## clean (110) InP, reaction Sb(CH3)3(g) → Sb(CH3)2* + CH3* (dissociative adsorption; Sb(CH3)2 goes to the P atom and CH3 to the In atom) at two top atoms that face each other across a trough (bare In and bare P), cell area 1.47 nm²
r2SCAN+rVV10 results
length of the new Sb-P bond in the product: 2.55 Å
length of the new C-In bond in the product: 2.18 Å